DFT results

Ag1 Mo1 Pd2 [#123] | r²SCAN | shortest Mo–Pd bond length 2.73 Å | minimum Ag–Ag interatomic distance 2.78 Å
Co1 Pu3 [#63] | r²SCAN | shortest Pu–Co bond length 2.71 Å
Y2NiAl7 [I41md] | r²SCAN | shortest Ni–Al bond length 2.30 Å | minimum Al–Al interatomic distance 2.46 Å | shortest Y–Al bond length 3.07 Å
Hf1 Li3 S8 Y3 [#166] | r²SCAN | shortest Hf–S bond length 2.57 Å | shortest Li–S bond length 2.70 Å | shortest Y–S bond length 2.71 Å
Ba2 Co1 La2 O12 W2 [#166] | r2SCAN+U | shortest W–O bond length 1.85 Å | shortest Co–O bond length 2.05 Å | shortest La–O bond length 2.62 Å | shortest Ba–O bond length 2.80 Å
Sc6Pd5Zn [Cmmm] | r²SCAN | shortest Sc–Pd bond length 2.83 Å | shortest Sc–Zn bond length 2.87 Å
Co1 Cr1 Hf1 [#38] | r²SCAN | minimum Cr–Cr interatomic distance 2.38 Å | minimum Co–Co interatomic distance 2.41 Å | shortest Cr–Co bond length 2.50 Å | shortest Hf–Co bond length 2.87 Å | shortest Hf–Cr bond length 2.87 Å
Ag1 Ga1 Ir1 La2 [#11] | r²SCAN | shortest Ir–Ga bond length 2.48 Å | shortest Ag–Ga bond length 2.69 Å | shortest La–Ir bond length 2.94 Å
Al1 Pd3 Y3 [#63] | r²SCAN | shortest Pd–Al bond length 2.53 Å | minimum Pd–Pd interatomic distance 2.81 Å | shortest Y–Pd bond length 2.92 Å
fluorite UO2 | r2SCAN+U | shortest U–O bond length 2.38 Å
ordered Hf0.5Ti0.5CoIrAl [#115] | r²SCAN | shortest Co–Al bond length 2.60 Å | shortest Ti–Co bond length 2.60 Å | shortest Ir–Al bond length 2.61 Å | shortest Ti–Ir bond length 2.61 Å | shortest Hf–Ir bond length 2.67 Å
CsBiSeS [R3m] | r2SCAN+rVV10 | shortest Bi–S bond length 2.87 Å | shortest Bi–Se bond length 2.95 Å | shortest Cs–S bond length 3.45 Å